DFT results

We ran PBEsol on HSE06 geometries on interstitial Co in alpha-Al2O3 (space group R-3c) (charge 0, spin 1/2, about C1 symmetry, nucleus: O with 4 Al at 1.82 to 2.22 Å and 1 Co at 1.97 Å, 1.97 Å from the atom with the most spin) (remark: this charge is never the stable one) and found that its ¹⁷O Fermi contact term is -9.21 MHz, its A_dip(¹⁷O) (A∥ = A_iso + 2A_dip) is -5.44 MHz, its nuclear quadrupole coupling constant of ¹⁷O is 1.10 MHz and its ∫(ρ↑ − ρ↓) dV over the atom's Voronoi cell is 0.024 electrons.

When InGaZnO4 (R3m) with Sb on 11.1% of the Zn sites (1.4×10²¹ cm⁻³) (crystal with Ga and Zn in separate layers, periodic array of neutral dopants, at the undoped r2SCAN lattice, site symmetry m, no spin-orbit coupling) is calculated with r2SCAN (remark: not checked against measurements; another form is close in energy, and other methods may prefer it), the host-core-aligned shift of the valence band maximum (VBM) with doping is -0.157 eV, the spectral weight retained by the valence band edge is 78 %, the Sb contribution to the valence band maximum is 0.3 %, the host-core-aligned shift of the conduction band minimum (CBM) with doping is 0.580 eV, the conduction-band-edge spectral weight after doping is 52 % and the proportion of the CBM wavefunction residing on Sb is 15 %.

We ran r2SCAN+rVV10 on the reaction Si-N + H2 → Si-H + H-N of one molecule with one Si-N bond in amorphous SiCN:H dielectric whose H atomic fraction is 21% (represented by Si₄₆N₃₂C₂₆H₂₈) (at one 1.84 Å bond picked for a low product, with the attacked Si bonded to 1 N and 3 C, and the leaving N to 3 Si at angles of 84° and 132° to the bond, in the product) (remark: the glass is a bond-switching model) and found that its interatomic distance from the attacked Si center to the leaving-group N is 2.96 Å, its Si···H separation of the attacked centre and the guest molecule's attacking atom is 1.47 Å, its d(H_attacking–H_transferred) is 2.07 Å and its N(leaving)–H(transferred) distance is 1.01 Å.

We ran r2SCAN + Landauer transport on Ta on Si sites of the (131) twin boundary in the C54 polymorph of TiSi₂ (1.37 solute atoms per nm², with a the shortest axis and c the longest) (remark: this method missed its lab check on pure metals' clean boundaries; may not be converged) and found that its solute contribution to the specific grain boundary resistance is -0.030 fΩ m², its RA product is 1.91 fΩ m², its average electron reflection coefficient is 54.4 % and its Landauer conductance per unit area is 0.2843 ×10¹⁵ S/m².

We ran ωB97X-D3(BJ) on the transition state of the gas-phase protolysis Al(C2H5)3 + CH3CH2OH → Al(CH3CH2O)(C2H5)2 + C2H6 (singlet path) and found that its imaginary frequency magnitude is 1252 cm-1, its length of the additional Al-H bond between the two reactants is 1.80 Å, its MBO(Al–H) for the additional bond between reactants 1 and 2 is 0.13 and its net charge of the first reactant fragment from Hirshfeld population analysis is -0.05 e.

When the reaction In-O + NH3 → In-NH2 + H-O of one molecule with one In-O bond in non-crystalline InGaZnO₄ (at one 2.27 Å bond picked for a low product, with the attacked In bonded to 5 O, and the leaving O to 1 Ga, 2 Zn and 1 In at angles of 90°, 95° and 118° to the bond) is calculated with transition-state theory on r2SCAN+rVV10 (remark: not checked against measurements; a learned potential made the glass; other bonds change too; the search is unsure in glasses with a metal; includes the molecule's move from another atom, where it may react more easily; the attacked bond doesn't fully break; no tunnelling or back reaction), the log₁₀ k (k in s⁻¹, from the reactant complex, 400 °C) is -1.0 and the log₁₀ k (k in s⁻¹, from the reactant complex, 900 °C) is 5.0.

We ran rev-vdW-DF2 on TiCl* on Si/Ti-terminated Ti₅Si₃(0001) and found that its Bader net charge Q_ads is 0.38 e, its work function shift on adsorption at 1 adsorbate per 1.44 nm² is -0.08 eV and its ω_max of the adsorbate (harmonic) is 307 cm-1.

When an isolated [10-10] wire in vacuum, 0.48 nm in diameter, of rhenium (Re) (space group P6₃/mmc) (6 atoms per unit cell) is calculated with r2SCAN, the bond deficit of the ideal cut normalised to the bulk bond count (r_cut = 3.29 Å) is 53 % and the fraction of atoms with CN < CN_bulk in the ideal bulk-truncated structure is 100 %.

We ran harmonic transition-state theory on r2SCAN+rVV10//rev-vdW-DF2 on the reaction AlH3(N(CH3)3)* → AlH2(N(CH3)3)* + H* on Al-terminated γ-TiAl(110) precovered with 7.3 Br per nm² (1.37 nm² cell) (remark: the same calculation in rev-vdW-DF2 missed its lab check on clean surfaces' barriers; the surface itself rearranges; the layer rearranges into a lower form than its reference; an adsorbed state may be short-lived; it may split as it lands; the layer has a lower arrangement that the search missed; counts from the reactant's rearranged layer; the top may be too high, as its layer is in a higher form than the reactant's; may include a further rebuilding of the surface; the slab's lower magnetic state isn't used; may be too fast, as any rise to the separated fragments isn't counted) and found that its log10 of the forward rate coefficient in s⁻¹ at 200 °C is 10.0, its log10 of the forward rate coefficient in s⁻¹ at 300 °C is 10.5 and its log10 of the forward rate coefficient in s⁻¹ at 400 °C is 10.9.

We ran r2SCAN + T-matrix and Boltzmann transport on interstitial Ta in zinc-blende BP (space group F-43m) (charge +1, no free-carrier scattering, 1e20 defects/cm³) (remark: this method missed its lab check on dopants that give free carriers) and found that its lattice thermal conductivity at room temperature with a boundary scattering length of 20 nm is 19.9 W/m-K, its lattice thermal conductivity at room temperature with a boundary scattering length of 100 nm is 32.8 W/m-K and its lattice thermal conductivity at room temperature with a boundary scattering length of 1000 nm is 43.3 W/m-K.

When N₂ adsorbed on (110)-oriented Mo precovered with ethylbenzene at 1.7 × 10¹⁴ molecules/cm² (1.75 nm² cell, PhEt: ethylbenzene) is calculated with optB88-vdW//rev-vdW-DF2 (remark: the same calculation in rev-vdW-DF2 missed its lab check on clean surfaces; the search may have missed a lower arrangement of the layer; the clean surface's cell may differ in width), the weakening of adsorption relative to the clean surface (positive if weaker) is -0.03 eV.

When cyclo[CCHCH₂CHCCHCH₂CH]* → cyclo[CCCH₂CHCCHCH₂CH]* + H* on Pt(111) is calculated with harmonic transition-state theory on r2SCAN+rVV10//rev-vdW-DF2 (remark: the same calculation in rev-vdW-DF2 missed its lab check on barriers), the log10 of the forward rate coefficient in s⁻¹ at 200 °C is 4.4, the log10 of the forward rate coefficient in s⁻¹ at 300 °C is 6.0, the log10 of the forward rate coefficient in s⁻¹ at 400 °C is 7.1 and the log10 of the site-normalized backward rate constant in s⁻¹ at unit coverages, 300 °C is 4.9.

When a vanadium-on-Zr substitution in m-zirconium oxide (charge -2, spin 3/2, about C1 symmetry, nucleus: V with 6 O at 2.05 to 2.30 Å, part of the defect and with the most spin) is calculated with HSE06 (remark: transition-metal guests' couplings missed their lab check; the orbital term is left out, and may be large), the A_iso(⁵¹V) is -145 MHz and the axial anisotropy (A∥ − A_iso)/2 of the ⁵¹V hyperfine tensor is 5.15 MHz.

When Mn on Ga's site next to a vacancy of Ga in wurtzite GaN (space group P63mc) (charge -2, spin 3/2, about Cs symmetry, nucleus: Mn with 4 N at 1.72 to 1.99 Å, part of the defect and with the most spin) is calculated with HSE06 (remark: transition-metal guests' couplings missed their lab check; may be spin-contaminated; the orbital term is left out, and may be large), the manganese-55 hyperfine tensor eigenvalue closest to zero is -24.5 MHz, the intermediate-magnitude principal value of the ⁵⁵Mn hyperfine tensor is -72.8 MHz, the strongest principal component of the manganese-55 hyperfine interaction is -208 MHz and the ⁵⁵Mn A_iso (core-polarisation contribution) is -263 MHz.

When the O interstitial paired with the F interstitial in germanium-I (experimental lattice parameters, charge state -1, Cs symmetry) is calculated with HSE06 (remark: the cell may be too small), the O–Ge separation averaged over 2 neighbours of the defect's oxygen atom (64-site supercell, single-k-point sampling) is 1.767 Å and the smallest bond length r(F–Ge) at the defect centre (64-site cell, one-point Brillouin-zone sampling) is 2.220 Å.

When an O-vacancy defect close to the Al₂O₃-on-In₀.₅Ga₀.₅As(001) interface (In₀.₅Ga₀.₅As termination: As) (1.8 Å into the amorphous Al2O3 from interface 1, the upper As-terminated (001) face of In0.5Ga0.5As against Al2O3, total charge 0, reaction: the O vacancy + H2 → 2 H on its cations) is calculated with r2SCAN (remark: one path at one site in one model; not checked against measurements), the ΔE‡ (forward) is 0.11 eV, the Ea,rev is 1.87 eV and the ΔE = E_final − E_initial is -1.76 eV.